DFT results

With r2SCAN, we obtain for Ba3(BO3)As in P63/mmc a CBM shift per unit temperature at 300 K excluding lattice expansion of -0.18 meV/K, a conduction band edge shift due to zero-point motion in a fixed cell of -82 meV and an electron–phonon renormalisation of the conduction band minimum at 300 K with fixed lattice parameters of -112 meV.
Calculations on SrAl2S4 in Cccm with r2SCAN yield a CBM shift per unit temperature at 300 K excluding lattice expansion of -0.25 meV/K, a conduction band edge shift due to zero-point motion in a fixed cell of -83 meV and an electron–phonon renormalisation of the conduction band minimum at 300 K with fixed lattice parameters of -130 meV.
Calculations on benitoite-type BaSi4O9 with r2SCAN yield a CBM shift per unit temperature at 300 K excluding lattice expansion of -0.28 meV/K, a conduction band edge shift due to zero-point motion in a fixed cell of -221 meV and an electron–phonon renormalisation of the conduction band minimum at 300 K with fixed lattice parameters of -269 meV.
Calculations on zinc-blende Ge0.5Si0.5 in F-43m with r2SCAN yield a VBM shift per unit temperature at 300 K excluding lattice expansion of 0.12 meV/K, a fixed-lattice zero-point renormalisation of the valence band edge of 27 meV and a phonon-induced shift of the valence band top at T = 300 K in a fixed cell of 50 meV.